Task: estimate the a dielectric-dependent hybrid with spin–orbit coupling result for the NaTaO3/LaAl0.25Sc0.75O3 heterojunction, (001) orientation, at the in-plane lattice constant of LaAl0.25Sc0.75O3 (remark: this method failed a lab check: barrier for electrons).
Answer: CBO (LaAl0.25Sc0.75O3 relative to NaTaO3) 2.25 eV

Q: What does HSE06 with spin–orbit coupling give for the InGaAs (81.25% In)/In0.1875Al0.8125As0.4375Sb0.5625 heterojunction, (001) orientation, at the in-plane lattice constant of In0.75Al0.25As?
A: The CBO (In0.1875Al0.8125As0.4375Sb0.5625 relative to In0.8125Ga0.1875As) is 1.18 eV, the VBO (In0.8125Ga0.1875As relative to In0.1875Al0.8125As0.4375Sb0.5625) is -0.0780 eV, the theoretical band gap of In0.8125Ga0.1875As is 0.406 eV and the theoretical band gap of In0.1875Al0.8125As0.4375Sb0.5625 is 1.51 eV.